Within B3LYP-D4/C-PCM, the first intermediate of aqueous Si-N bond cleavage by H2O, assisted by H3PO4, in Si(NH2)3-NH2 (silicon nitride cluster model) (3 further explicit waters, etchant at 1 mol/L, associative path; at this point: adduct) is found to have a ∠(new ligand–central atom–leaving group) of 177 deg.